Calculations on the (011) surface of Cs3AsSe4 in Pnma (ending in half a plane of Se over Se) with r²SCAN+rVV10 yield a theoretical surface electronic gap of 1.52 eV. Calculations on Bi on Cd's site in BiCdS2Br in C2/m (site 2c at 0 0 0.5) with HSE06 (remark: further charges may be stable) yield a trap level E$_t$ − E$_v$ (+/0) of 2.58 eV and a trap depth E$_c$ − E$_t$ (+/0) of 0.00 eV.